We ran r²SCAN on a (11-20)-oriented C2SbSiTi4 surface [P-6m2] (t_film = 7.8 Å) and found that its work function Φ is 3.79 eV.

When a (110)-oriented Ge5Te6 surface [C2/m] (t_film = 5.8 Å) is calculated with mTASK (remark: doubtful: the cells may differ in a second way, such as a distortion that only some of them made, so their differences needn't come from the stated change), the D(E) averaged from about 0.2 eV below to about 0.2 eV above EF is 0.378 states/eV per atom.

When CsI3Yb [Pnma] is calculated with HSE06 (remark: doubtful), the theoretical largest energy gap near the Fermi level is 3.370 eV and the theoretical HOMO-LUMO gap is 3.370 eV.

We ran SevenNet-0 (machine-learned potential) on a (110)-oriented NiZn3Zr4 surface [P4/mmm] (t_film = 4.6 Å) and found that its E_surf is 1.33 J/m².

When iodine on the tellurium site (I_Te) in Ag2GeTe4Zn [I-42m] (1 out of 16) is calculated with r²SCAN, the substitution energy E_sub is 0.06 eV.

When calcium on the sodium site (Ca_Na) in GeNaP [R3m] (1 out of 16) is calculated with PBEsol, the theoretical largest energy gap near the Fermi level is 0.516 eV and the theoretical HOMO-LUMO gap is 0.000 eV.

When wurtzite-derived beryllium silicon nitride is calculated with LDA (remark: doubtful: it includes the strain energy of another functional's geometry), the heat of formation is -1.58 eV/atom.

We ran HSE06+D3(BJ) on YbLuO2Cl2 [P2/m] (remark: 4f levels left out) and found that its theoretical energy gap is 6.05 eV.

When a (010)-oriented Ag4La5 surface [C2/m] (t_film = 4.0 Å) is calculated with r2SCAN+D3(BJ)+SOC, the work function Φ is 2.67 eV.

When HfN5Ti3Zr [I4mm] is calculated with r²SCAN, the D(E) averaged from about 0.4 eV below to about 0.4 eV above EF is 0.410 states/eV per atom.

We ran PBEsol on arsenic on the nitrogen site (As_N) (next to 3 Al and 3 Y) in Al2N7Sc2Y3 [C2/m] (1 out of 21) and found that its substitution energy E_sub is 2.97 eV.

We ran r2SCAN+D3(BJ) on MoS2Te2Zr [Cm] and found that its length of lattice vector a is 13.21 angstrom, its unit cell dimension b is 3.516 angstrom, its lattice parameter c is 6.174 angstrom, its density is 5.945 g/cm³, its average nearest-neighbor distance ⟨dNN⟩ is 2.564 angstrom and its lattice angle β of the conventional cell is 99.37 deg.

We ran HISS on As4Be2GeSn [I-4] and found that its theoretical largest energy gap near the Fermi level is 1.639 eV and its theoretical HOMO-LUMO gap is 1.639 eV.

When Ga2In6S2SeTe5 [Cm] is calculated with rev-vdW-DF2, the ΔE_mix vs. R3m In3GaSe3S and R3m In3GaTe3S is 12.66 meV atom⁻¹.

We ran PET-OMat-S (machine-learned potential) on a neutral sulfur-on-selenium antisite defect (S_Se) (site 2 of 2) in Pb7S3Se4 [C2/m] (pure-element reservoirs, 42-atom supercell) and found that its E_form is 0.05 eV.

We ran PBEsol on CHfN3Ti3 [Amm2] and found that its bulk modulus B0 is 280 GPa.